Relaxed structures from a DFT study of an O vacancy near the interface of HfO2/SiO2 on Si(110)

They can include metastable forms and reference structures, such as a clean host or a free molecule. Learned potentials proposed many of the starting structures, and made any amorphous part.

A periodic cell (H4Hf34O129Si122, charge +1, net moment 1 μB), relaxed in HSE06:
289
Lattice="10.8885 0 0 0 11.549 0 -0.6497 0.8591 35.8661" pbc="T T T"
Si 2.401 5.835 0.186
Si 8.014 5.997 0.249
Si 6.766 3.945 0.33
Si 1.191 7.892 0.335
Si 6.704 7.967 0.266
Si 2.54 9.855 0.26
Si 7.911 10.019 0.349
Si 6.511 0.359 0.538
Si 8.109 2.037 0.526
Si 2.584 2.114 0.483
Si 1.112 3.923 0.549
Si 1.224 0.21 0.566
Si 3.935 5.946 2.08
Si 9.338 5.965 2.245
Si 5.306 7.893 2.186
Si 3.897 9.786 2.218
Si 5.361 4.053 2.258
Si 10.725 7.899 2.284
Si 9.332 9.834 2.272
Si 5.187 0.191 2.407
Si 10.754 0.158 2.447
Si 9.435 2.089 2.424
Si 3.941 2.164 2.376
Si 10.694 4.044 2.447
Si 2.598 5.971 4.106
Si 6.647 0.169 4.242
Si 6.665 4.059 4.212
Si 8.013 5.98 4.185
Si 1.196 7.875 4.202
Si 6.622 7.875 4.157
Si 2.572 9.779 4.184
Si 7.996 9.789 4.208
Si 1.254 0.171 4.288
Si 2.547 2.144 4.259
Si 7.983 2.106 4.254
Si 1.214 4.076 4.299
Si 5.284 0.182 6.142
Si 10.728 0.177 6.141
Si 3.942 2.121 6.142
Si 5.29 4.049 6.118
Si 3.921 5.964 6.083
Si 9.368 5.972 6.112
Si 5.287 7.874 6.091
Si 10.746 7.877 6.138
Si 3.943 9.795 6.109
Si 9.368 9.794 6.132
Si 9.377 2.115 6.158
Si 10.729 4.053 6.206
Si 6.648 4.037 8.04
Si 8 5.966 8.015
Si 1.234 7.886 8.046
Si 6.625 7.872 8.019
Si 2.589 9.803 8.04
Si 7.986 9.793 8.05
Si 1.237 11.726 8.006
Si 2.579 2.117 8.054
Si 8.009 2.115 8.076
Si 1.218 4.035 8.123
Si 2.584 5.95 8.052
Si 6.643 11.737 8.055
Si -0.175 11.709 9.846
Si 9.428 5.977 9.874
Si 5.264 7.87 9.941
Si 3.904 2.125 9.996
Si 9.418 2.102 9.972
Si 5.315 4.017 9.981
Si 3.928 5.921 10.01
Si -0.13 7.9 9.954
Si 3.926 9.803 9.994
Si 9.364 9.802 9.958
Si 5.267 11.737 9.958
Si -0.148 4.053 10.053
Si 1.167 11.701 11.712
Si 2.394 2.148 11.828
Si 6.862 4.012 11.777
Si 8.095 5.988 11.756
Si 6.718 7.868 11.774
Si 6.642 11.745 11.846
Si 8.089 2.031 11.903
Si 1.255 7.848 11.86
Si 2.545 9.808 11.925
Si 8.029 9.824 11.909
Si 2.57 5.929 11.97
Si 1.062 4.058 12.1
Si 5.387 4.066 13.511
Si 5.144 0.375 13.631
Si 3.854 2.304 13.584
Si -0.085 11.695 13.648
Si 9.29 5.997 13.75
Si 5.421 7.985 13.691
Si 4.079 9.855 13.729
Si 4.099 5.983 13.783
Si -0.091 7.804 13.751
Si 9.478 9.697 13.802
Si 9.284 1.886 13.952
Si 10.432 3.986 14.067
O 1.234 0.357 14.666
H 8.299 6.184 14.848
H 5.88 0.589 14.88
O 6.353 8.366 15.001
O 3.291 2.763 15.101
O 5.637 3.931 15.185
O 0.761 7.91 15.189
O 8.371 1.418 15.267
O 3.517 5.458 15.27
O 8.77 9.327 15.265
O 3.738 9.538 15.333
O 0.108 4.173 15.634
Si 4.108 4.011 15.81
Si 7.31 9.23 15.961
O 6.945 10.806 16.187
Si 1.315 11.619 16.236
O 0.41 10.289 16.442
Si 7.814 0.59 16.537
Si 0.797 8.72 16.569
Si 3.378 9.828 16.855
O 2.774 11.33 16.855
O 0.764 1.304 17.064
Si -0.28 4.486 17.151
O 9.211 5.316 17.325
O 2.269 8.705 17.255
O 6.846 1.589 17.386
O 4.033 3.882 17.4
O 7.204 8.505 17.399
O -0.255 8.145 17.632
O 8.989 11.684 17.562
O 0.874 5.351 17.876
O 10.412 3.17 18.078
O 4.463 9.815 18.059
Si 0.611 2.049 18.461
Si 8.497 5.761 18.682
O 6.913 5.973 18.703
Si 6.363 1.599 18.924
O 1.998 2.533 19.159
O 8.97 7.267 19.246
Si 10.453 8.019 19.21
Hf 3.826 3.802 19.332
Hf 6.834 8.126 19.263
O 6.058 3.151 19.367
Hf 9.332 11.209 19.414
Si 1.195 5.563 19.455
Si 4.268 9.49 19.646
O 0.101 1.033 19.661
O 2.766 5.451 19.653
O 4.621 7.875 19.724
O 7.982 9.729 19.777
O 7.457 0.808 19.888
O 0.667 7.056 19.87
O 8.76 4.776 19.962
O 10.492 9.444 19.993
O 0.439 4.52 20.416
O 5.65 9.921 20.398
O 2.998 10.145 20.361
Hf 6.83 4.633 20.703
O 4.894 4.997 20.703
O 3.63 2.494 20.909
O 6.699 6.834 21.041
Hf 1.834 1.394 21.138
Hf 7.094 10.842 21.482
O 9.151 11.366 21.479
Hf 4.508 6.806 21.556
Hf 10.051 4.824 21.887
O 6.407 3.057 22.024
O 0.797 11.221 21.984
O 9.579 7.416 22.091
O 3.047 8.073 22.09
Hf 10.043 9.46 22.206
Hf 2.503 10.05 22.355
O 3.202 12.073 22.399
Hf 4.714 2.07 22.493
O 7.983 5.081 22.484
O 7.86 9.253 22.498
O 5.739 11.819 22.596
O 1.084 2.23 22.714
O 9.52 3.043 22.721
Hf 7.748 7.18 22.813
O 3.339 5.695 22.864
O 0.511 5.583 23
O 0.918 8.83 23.059
Hf 10.158 0.966 23.175
O 5.645 7.464 23.184
Hf 1.752 7.006 23.513
Hf 7.646 3.018 23.675
O 8.245 1.13 23.759
O 3.613 3.101 23.805
O 9.767 10.569 23.841
O 3.795 9.949 23.965
O 5.904 4.763 24.474
O 5.863 1.911 24.564
Hf 3.947 4.988 24.645
Hf 5.006 11.539 24.626
O 6.359 10.032 24.685
Hf 1.921 2.344 24.799
O 8.31 6.752 24.759
Hf 4.941 8.447 24.781
O 3.337 7.145 24.901
O 0.211 1.197 24.953
O 3.198 0.823 25.303
O 2.044 4.322 25.393
O 0.695 6.781 25.39
Hf 8.337 10.428 25.444
O 7.861 3.494 25.622
Hf 7.118 5.443 26.039
O 9.813 9.175 25.97
O 5.844 7.073 26.12
Hf 9.808 7.29 26.122
O 8.91 11.979 26.399
Hf 6.334 2.343 26.644
O 5.42 11.833 26.623
O 4.572 9.277 26.721
O 3.842 5.483 26.764
O 1.581 2.023 26.904
Hf 1.702 5.708 26.936
Hf -0.087 12.063 27.02
O 7.434 9.724 27.099
O 4.348 2.568 27.199
O 8.582 6.108 27.324
Hf 3.249 0.782 27.433
O 6.157 4.284 27.368
O 1.712 10.834 27.39
O 0.111 4.63 27.622
Hf 4.457 7.379 27.606
O 2.457 7.597 27.693
O -0.073 7.337 27.959
Hf 5.85 10.207 28.022
Hf 1.08 9.046 28.299
O 6.828 1.824 28.448
O -0.45 1.722 28.459
Hf 4.379 4.19 28.457
O 2.429 4.518 28.539
O 10.329 10.425 28.457
Hf 0.996 3.017 28.751
Hf 9.733 5.655 29.015
O 5.445 8.512 29.035
O 4.326 11.446 28.987
O 4.887 6.057 29.121
O 2.605 1.78 29.271
O 7.934 11.352 29.457
O 8.204 4.656 29.782
Si 9.374 10.644 29.761
Si 7.281 1.241 29.872
O 1.656 8.966 30.115
O 0.143 4.338 30.156
O 4.633 3.291 30.339
O 8.93 9.216 30.273
Hf 4.081 1.129 30.602
O 8.333 2.204 30.598
O 9.716 6.836 30.587
O 6.021 0.944 30.825
Hf 5.344 7.182 30.752
O 10.244 11.473 30.826
Si 8.139 3.736 31.1
O 7.197 7.472 31.214
Si 8.736 7.937 31.223
O 3.93 8.368 31.356
Si 2.34 8.45 31.512
O 0.367 2.28 31.574
Si 0.015 3.866 31.724
Si 5.154 4.006 31.756
O 4.797 5.553 31.784
O 6.751 3.852 31.897
O 1.757 6.993 31.9
Si -0.298 0.865 32.079
O 9.357 4.066 32.134
O 3.276 11.715 32.098
O 1.075 4.615 32.675
O 9.092 8.409 32.722
O 1.977 9.458 32.702
O 4.399 3.032 32.826
O 9.247 1.113 32.927
O 0.817 11.727 32.992
Si 2.242 10.994 33.12
Si 1.258 6.16 33.187
O -0.214 6.592 33.654
Si 9.59 7.699 34.069
Si 8.975 1.133 34.515
Si 4.35 3.016 34.465
O 2.249 6.388 34.464
O 2.691 10.964 34.68
O 8.378 6.942 34.818
O 8.176 2.476 34.946
O 2.81 3.037 34.94
O 5.123 4.37 34.93
H 5.153 8.812 34.94
O 8.191 11.316 34.911
O 5.04 1.656 35.014
O -0.603 8.816 35.001
O -0.467 1.213 35.187
H -0.478 4.614 35.273

A periodic cell (H4Hf34O129Si122, charge +1, net moment 1 μB), relaxed in HSE06:
289
Lattice="10.8885 0 0 0 11.549 0 -0.6497 0.8591 35.8661" pbc="T T T"
Si 2.401 5.836 0.188
Si 8.014 5.996 0.247
Si 6.765 3.945 0.33
Si 1.19 7.893 0.336
Si 6.704 7.965 0.262
Si 2.539 9.855 0.262
Si 7.909 10.018 0.346
Si 6.509 0.358 0.535
Si 8.106 2.036 0.528
Si 2.584 2.113 0.48
Si 1.113 3.923 0.545
Si 1.224 0.209 0.568
Si 3.934 5.945 2.08
Si 9.339 5.963 2.243
Si 5.306 7.891 2.182
Si 3.897 9.784 2.218
Si 5.36 4.052 2.257
Si 10.724 7.898 2.284
Si 9.332 9.832 2.268
Si 5.186 0.189 2.404
Si 10.754 0.156 2.447
Si 9.436 2.087 2.423
Si 3.941 2.163 2.373
Si 10.694 4.042 2.442
Si 2.598 5.968 4.104
Si 6.648 0.165 4.238
Si 6.665 4.055 4.209
Si 8.013 5.977 4.182
Si 1.197 7.871 4.2
Si 6.623 7.872 4.152
Si 2.572 9.775 4.184
Si 7.996 9.786 4.203
Si 1.255 0.168 4.286
Si 2.547 2.141 4.255
Si 7.984 2.103 4.251
Si 1.214 4.072 4.295
Si 5.284 0.177 6.137
Si 10.728 0.173 6.137
Si 3.943 2.117 6.137
Si 5.291 4.044 6.115
Si 3.922 5.959 6.079
Si 9.369 5.967 6.108
Si 5.287 7.869 6.084
Si 10.746 7.872 6.134
Si 3.944 9.791 6.107
Si 9.37 9.79 6.125
Si 9.378 2.11 6.154
Si 10.729 4.049 6.201
Si 2.581 2.111 8.048
Si 6.65 4.031 8.035
Si 2.585 5.944 8.046
Si 8.001 5.96 8.011
Si 1.236 7.88 8.042
Si 6.626 7.866 8.009
Si 2.59 9.797 8.039
Si 7.986 9.787 8.04
Si 1.239 11.72 8
Si 6.644 11.73 8.048
Si 8.01 2.108 8.072
Si 1.22 4.029 8.116
Si -0.174 11.702 9.837
Si 9.429 5.97 9.87
Si -0.128 7.893 9.948
Si 5.265 7.862 9.929
Si 9.366 9.794 9.946
Si 3.908 2.119 9.988
Si 9.419 2.095 9.967
Si -0.148 4.046 10.044
Si 5.318 4.01 9.975
Si 3.93 5.913 10.002
Si 3.928 9.796 9.993
Si 5.269 11.729 9.952
Si 1.172 11.695 11.699
Si 2.397 2.14 11.817
Si 6.862 4.003 11.774
Si 8.097 5.978 11.753
Si 6.719 7.859 11.759
Si 6.647 11.736 11.838
Si 8.09 2.024 11.899
Si 1.26 7.839 11.852
Si 2.548 9.802 11.927
Si 8.033 9.813 11.896
Si 2.571 5.918 11.961
Si 1.063 4.048 12.089
Si 5.387 4.057 13.508
Si 5.15 0.372 13.622
Si 3.853 2.296 13.576
Si -0.081 11.69 13.63
Si 9.295 5.983 13.746
Si -0.082 7.786 13.743
Si 5.415 7.975 13.669
Si 4.085 9.853 13.733
Si 4.097 5.972 13.775
Si 9.494 9.688 13.777
Si 9.282 1.872 13.949
Si 10.44 3.97 14.059
O 1.235 0.354 14.65
H 8.308 6.172 14.847
H 5.887 0.601 14.868
O 6.365 8.345 14.967
O 3.287 2.753 15.092
O 5.634 3.921 15.183
O 0.772 7.878 15.18
O 8.777 9.334 15.237
O 8.373 1.394 15.265
O 3.516 5.449 15.264
O 3.772 9.544 15.344
O 0.141 4.153 15.619
Si 4.102 4 15.805
Si 7.317 9.215 15.923
O 6.928 10.782 16.171
Si 1.303 11.601 16.218
O 0.412 10.26 16.401
Si 7.798 0.565 16.528
Si 0.812 8.699 16.554
O 2.76 11.33 16.846
Si 3.385 9.837 16.861
O 0.722 1.266 17.051
Si -0.254 4.461 17.134
O 2.283 8.698 17.241
O 9.223 5.267 17.301
O 7.24 8.458 17.346
O 6.838 1.571 17.38
O 4.022 3.871 17.395
O -0.246 8.131 17.619
O 8.957 11.639 17.563
O 0.876 5.349 17.867
O 10.424 3.155 18.069
O 4.464 9.854 18.069
Si 0.587 2.003 18.454
Si 8.521 5.676 18.671
O 6.936 5.9 18.667
Si 6.337 1.579 18.915
O 1.979 2.477 19.154
O 8.985 7.197 19.224
Hf 6.876 8.002 19.186
Si 10.444 7.997 19.192
Hf 3.825 3.799 19.331
O 6.036 3.128 19.378
Si 1.202 5.572 19.446
Hf 9.249 11.188 19.427
O 0.042 1.002 19.648
O 2.777 5.467 19.628
Si 4.266 9.643 19.678
O 4.814 8.068 19.83
O 7.79 9.699 19.793
O 7.44 0.808 19.892
O 0.678 7.067 19.862
O 8.76 4.705 19.96
O 10.375 9.422 19.971
O 2.842 10.062 20.294
O 0.451 4.525 20.406
O 5.376 10.4 20.549
Hf 6.832 4.599 20.725
O 4.903 5.018 20.664
O 3.586 2.543 20.933
O 6.733 6.77 21.036
Hf 1.806 1.39 21.128
Hf 7.027 10.863 21.526
O 9.114 11.348 21.486
Hf 4.534 6.816 21.567
Hf 10.06 4.762 21.893
O 0.77 11.218 21.992
O 6.38 3.062 22.055
O 9.58 7.433 22.091
O 3.062 8.066 22.084
Hf 10.019 9.461 22.209
Hf 2.498 10.042 22.32
O 3.203 12.055 22.315
Hf 4.674 2.078 22.503
O 8.014 5.055 22.497
O 7.823 9.243 22.492
O 1.083 2.222 22.727
O 9.506 2.988 22.712
O 5.761 11.893 22.716
Hf 7.759 7.172 22.806
O 3.354 5.694 22.858
O 0.503 5.566 22.995
O 0.919 8.823 23.032
Hf 10.157 0.947 23.194
O 5.654 7.478 23.173
Hf 1.748 7.001 23.497
Hf 7.632 2.992 23.707
O 8.251 1.11 23.821
O 3.604 3.105 23.826
O 3.809 9.973 23.944
O 9.755 10.548 23.856
O 5.9 4.791 24.479
O 5.872 1.952 24.63
Hf 3.944 5.002 24.655
O 6.367 10.04 24.708
Hf 5.021 11.556 24.666
Hf 1.91 2.356 24.82
O 8.315 6.769 24.759
Hf 4.934 8.469 24.77
O 3.336 7.156 24.884
O 0.21 1.192 24.97
O 3.201 0.839 25.308
O 2.036 4.338 25.403
O 0.696 6.793 25.377
Hf 8.339 10.446 25.469
O 7.87 3.522 25.633
Hf 7.118 5.469 26.036
O 9.821 9.192 26.004
O 5.842 7.096 26.117
Hf 9.813 7.306 26.119
O 8.915 11.991 26.435
Hf 6.341 2.374 26.677
O 4.574 9.299 26.717
O 5.425 11.857 26.662
O 3.835 5.505 26.767
O 1.582 2.036 26.918
Hf 1.692 5.731 26.946
Hf -0.083 12.072 27.043
O 7.436 9.739 27.123
O 4.349 2.588 27.219
O 8.584 6.131 27.326
O 6.154 4.318 27.375
O 1.718 10.849 27.406
Hf 3.255 0.802 27.451
O 0.108 4.632 27.625
Hf 4.461 7.4 27.605
O 2.463 7.623 27.684
O -0.046 7.324 27.948
Hf 5.848 10.223 28.036
Hf 1.083 9.058 28.3
O -0.443 1.732 28.483
O 6.829 1.859 28.483
Hf 4.373 4.214 28.466
O 2.424 4.544 28.549
O 10.333 10.432 28.474
Hf 0.998 3.034 28.763
Hf 9.731 5.664 29.013
O 5.436 8.53 29.044
O 4.324 11.463 29.008
O 4.881 6.08 29.127
O 2.61 1.801 29.284
O 7.94 11.377 29.472
O 8.206 4.666 29.789
Si 9.375 10.658 29.776
Si 7.284 1.261 29.898
O 1.66 8.971 30.114
O 0.143 4.355 30.164
O 4.638 3.312 30.344
O 8.913 9.235 30.285
Hf 4.085 1.149 30.619
O 8.338 2.22 30.626
O 9.716 6.858 30.575
O 6.025 0.959 30.849
Hf 5.338 7.199 30.759
O 10.253 11.477 30.841
Si 8.141 3.755 31.114
O 7.194 7.476 31.217
Si 8.731 7.947 31.224
O 3.931 8.388 31.373
Si 2.339 8.464 31.517
O 0.365 2.295 31.578
Si 0.016 3.882 31.73
Si 5.155 4.024 31.762
O 4.791 5.569 31.792
O 6.752 3.878 31.909
O 1.76 7.005 31.904
Si -0.294 0.879 32.088
O 9.361 4.09 32.145
O 3.279 11.726 32.109
O 1.084 4.625 32.678
O 9.092 8.411 32.724
O 1.962 9.475 32.699
O 4.401 3.038 32.824
O 9.249 1.122 32.932
O 0.824 11.753 33.007
Si 2.242 11.006 33.126
Si 1.264 6.17 33.19
O -0.209 6.598 33.657
Si 9.591 7.7 34.07
Si 8.971 1.135 34.518
Si 4.35 3.016 34.464
O 2.255 6.397 34.466
O 2.695 10.963 34.685
O 8.38 6.939 34.818
O 8.171 2.479 34.947
O 2.809 3.035 34.937
O 5.122 4.371 34.93
H 5.153 8.809 34.936
O 8.186 11.317 34.907
O 5.04 1.656 35.01
O -0.606 8.818 35.004
O -0.475 1.214 35.196
H -0.476 4.614 35.268

A periodic cell (H4Hf34O129Si122), relaxed in HSE06:
289
Lattice="10.8885 0 0 0 11.549 0 -0.6497 0.8591 35.8661" pbc="T T T"
Si 2.396 5.85 0.187
Si 8.016 6.001 0.285
Si 1.176 7.906 0.332
Si 6.706 7.974 0.273
Si 2.543 9.86 0.255
Si 7.899 10.036 0.349
Si 6.762 3.96 0.359
Si 6.498 0.379 0.534
Si 8.104 2.047 0.531
Si 2.586 2.132 0.479
Si 1.231 0.221 0.569
Si 1.108 3.937 0.552
Si 3.924 5.96 2.09
Si 5.3 7.905 2.191
Si 3.886 9.797 2.227
Si 5.35 4.066 2.278
Si 9.335 5.978 2.276
Si 10.718 7.915 2.291
Si 9.326 9.851 2.274
Si 5.177 0.204 2.408
Si 9.436 2.097 2.429
Si 3.93 2.177 2.384
Si 10.763 0.168 2.457
Si 10.691 4.054 2.454
Si 2.587 5.985 4.116
Si 6.637 0.182 4.245
Si 6.658 4.07 4.228
Si 8.004 5.994 4.208
Si 1.186 7.89 4.212
Si 6.614 7.89 4.164
Si 2.564 9.792 4.199
Si 7.989 9.805 4.212
Si 1.245 0.183 4.308
Si 7.98 2.117 4.262
Si 2.537 2.157 4.27
Si 1.203 4.088 4.311
Si 5.274 0.197 6.147
Si 5.281 4.061 6.131
Si 3.91 5.977 6.092
Si 9.355 5.987 6.136
Si 5.276 7.889 6.096
Si 10.736 7.892 6.149
Si 3.932 9.811 6.125
Si 9.355 9.808 6.142
Si 10.716 0.191 6.159
Si 3.931 2.135 6.154
Si 9.363 2.127 6.178
Si 10.717 4.066 6.22
Si 1.223 0.192 8.025
Si 7.983 5.983 8.037
Si 6.605 7.888 8.026
Si 6.627 0.202 8.062
Si 2.569 2.129 8.068
Si 7.994 2.129 8.102
Si 1.206 4.048 8.136
Si 6.633 4.05 8.054
Si 2.573 5.962 8.061
Si 1.225 7.901 8.057
Si 2.579 9.82 8.06
Si 7.97 9.807 8.058
Si 9.412 5.995 9.895
Si 5.24 7.885 9.946
Si 10.694 11.727 9.86
Si 3.887 2.136 10.015
Si 9.4 2.12 10.007
Si 5.301 4.027 9.993
Si 3.91 5.93 10.023
Si -0.143 7.917 9.961
Si 3.903 9.825 10.025
Si 9.348 9.815 9.965
Si 5.26 11.751 9.971
Si -0.167 4.07 10.063
Si 1.114 11.733 11.746
Si 2.361 2.168 11.84
Si 6.853 4.019 11.783
Si 8.083 5.995 11.782
Si 6.701 7.877 11.767
Si 6.66 11.764 11.844
Si 1.237 7.865 11.867
Si 8.028 9.823 11.924
Si 8.098 2.052 11.967
Si 2.538 5.938 11.976
Si 2.509 9.843 11.959
Si 1.022 4.069 12.118
Si 5.37 4.099 13.503
Si 5.145 0.427 13.596
Si 3.836 2.34 13.579
Si 5.381 8.007 13.664
Si 4.087 9.915 13.73
Si -0.145 11.717 13.692
Si 4.071 6.005 13.779
Si 9.272 5.992 13.786
Si -0.089 7.78 13.771
Si 9.483 9.689 13.824
Si 9.202 1.896 14.101
Si 10.427 3.986 14.131
O 1.216 11.88 14.661
H 5.861 0.671 14.848
H 8.281 6.204 14.876
O 6.348 8.344 14.946
O 3.294 2.784 15.105
O 5.635 3.958 15.169
O 0.812 7.795 15.178
O 3.512 5.475 15.269
O 8.744 9.331 15.259
O 8.23 1.482 15.386
O 3.838 9.684 15.355
O 0.226 4.218 15.64
Si 4.114 4.032 15.816
Si 7.269 9.236 15.921
O 6.851 10.794 16.108
Si 1.248 11.538 16.227
O 0.423 10.155 16.35
Si 7.604 0.601 16.63
Si 0.899 8.624 16.552
Si 3.427 9.894 16.88
O 2.694 11.339 16.906
O 0.521 1.146 17.022
Si -0.148 4.492 17.176
O 2.391 8.672 17.176
O 9.381 5.368 17.34
O 7.183 8.486 17.334
O 4.052 3.923 17.404
O 6.53 1.422 17.523
O 8.799 11.66 17.615
O -0.082 8.047 17.668
O 10.428 3.163 18.032
O 1.034 5.265 17.967
O 4.5 9.899 18.091
Si 0.492 1.932 18.405
O 7.046 5.884 18.639
Si 8.634 5.749 18.698
O 1.95 2.322 19.013
Si 6.322 1.81 19.128
O 8.979 7.32 19.158
Hf 6.853 7.94 19.163
Si 10.47 8.014 19.225
Hf 3.682 3.744 19.316
O 7.23 3.142 19.366
Hf 9.09 11.176 19.476
O -0.089 1.018 19.645
Si 1.242 5.548 19.567
O 4.768 7.906 19.668
Si 4.213 9.478 19.65
O 2.831 5.559 19.788
O 7.713 9.629 19.855
O 7.239 0.618 19.962
O 0.593 6.994 19.958
O 10.359 9.448 19.964
O 8.99 4.968 20.072
O 2.73 9.817 20.142
O 0.586 4.385 20.467
O 5.02 4.796 20.487
Hf 6.991 4.54 20.709
O 5.222 10.122 20.73
O 6.703 6.732 21.009
Hf 1.65 1.43 21.067
O 3.14 2.857 21.058
Hf 4.508 6.653 21.428
O 9.04 11.303 21.53
Hf 6.909 10.773 21.56
Hf 10.099 4.661 21.91
O 3.194 12.018 21.875
O 3.104 7.972 22.028
O 0.74 11.202 21.976
Hf 4.605 2.101 22.134
O 6.375 3.07 22.079
O 9.56 7.449 22.092
Hf 9.991 9.441 22.209
Hf 2.501 9.993 22.159
O 8.083 5.025 22.519
O 7.801 9.212 22.566
O 9.459 2.883 22.692
O 5.675 11.972 22.657
O 1.044 2.167 22.794
O 3.396 5.582 22.786
Hf 7.747 7.13 22.792
O 0.951 8.785 22.938
O 0.517 5.55 22.983
O 5.615 7.387 23.112
Hf 10.145 0.882 23.218
Hf 1.776 6.979 23.44
O 3.724 2.936 23.75
Hf 7.594 2.907 23.748
O 3.796 9.996 23.795
O 8.252 0.996 23.901
O 9.8 10.496 23.882
O 5.954 4.697 24.469
Hf 3.996 4.897 24.56
Hf 4.899 8.471 24.637
Hf 4.985 11.628 24.604
O 8.325 6.733 24.75
O 6.305 10.088 24.653
O 6.023 1.874 24.77
Hf 1.909 2.306 24.753
O 3.338 7.098 24.825
O 0.205 1.158 24.996
O 3.149 0.787 25.261
O 2.081 4.29 25.295
O 0.693 6.801 25.354
Hf 8.302 10.52 25.411
O 7.934 3.517 25.646
Hf 7.143 5.449 26.011
O 5.854 7.081 26.02
O 9.724 9.198 26
Hf 9.802 7.321 26.106
O 8.913 12.004 26.473
O 4.522 9.238 26.615
Hf 6.413 2.355 26.727
O 3.877 5.437 26.681
O 5.284 11.817 26.651
Hf 1.737 5.692 26.83
O 1.601 2.045 26.889
Hf -0.086 12.069 27.046
O 7.38 9.837 27.083
O 4.391 2.572 27.207
O 8.588 6.134 27.321
Hf 3.256 0.799 27.417
O 6.212 4.287 27.4
O 1.738 10.835 27.379
Hf 4.46 7.35 27.491
O 0.138 4.661 27.579
O 2.452 7.563 27.614
Hf 5.743 10.206 27.934
O -0.101 7.389 27.965
Hf 1.112 9.042 28.272
Hf 4.392 4.195 28.435
O -0.419 1.75 28.482
O 6.835 1.686 28.505
O 2.451 4.557 28.489
O -0.497 10.452 28.487
Hf 1.032 3.046 28.709
Hf 9.763 5.673 28.98
O 5.364 8.508 28.96
O 4.295 11.439 29.013
O 4.893 6.069 29.055
O 2.631 1.827 29.266
O 8.037 11.321 29.63
O 8.246 4.637 29.741
Si 9.493 10.653 29.831
Si 7.312 1.185 29.95
O 0.182 4.342 30.139
O 1.726 8.956 30.08
O 4.668 3.3 30.33
O 9.16 9.195 30.337
Hf 4.101 1.14 30.592
O 8.337 2.206 30.636
O 9.729 6.771 30.625
Hf 5.352 7.222 30.664
O 6.03 0.922 30.887
O -0.495 11.486 30.875
Si 8.165 3.754 31.081
O 7.214 7.545 31.078
Si 8.773 7.915 31.213
O 3.975 8.395 31.384
Si 2.382 8.485 31.5
O 0.41 2.316 31.638
Si 0.042 3.899 31.709
Si 5.183 4.046 31.728
O 4.824 5.592 31.727
O 6.78 3.904 31.885
O 1.782 7.041 31.918
Si -0.236 0.898 32.129
O 9.382 4.095 32.117
O 3.293 11.772 32.125
O 1.096 4.658 32.665
O 1.984 9.514 32.663
O 4.424 3.103 32.83
O 9.015 8.341 32.753
O 9.276 1.112 32.941
Si 2.274 11.028 33.136
O 0.858 11.79 33.098
Si 1.281 6.193 33.187
O -0.186 6.614 33.681
Si 9.581 7.682 34.09
Si 8.963 1.149 34.517
Si 4.356 3.06 34.459
O 2.266 6.408 34.477
O 2.735 10.938 34.699
O 8.151 2.49 34.94
O 2.815 3.069 34.941
O 8.408 6.902 34.879
H 5.158 8.807 34.946
O 8.175 11.332 34.91
O 5.038 1.694 35.013
O 5.119 4.408 34.959
O -0.627 8.827 35.007
O -0.506 1.243 35.238
H -0.487 4.623 35.281
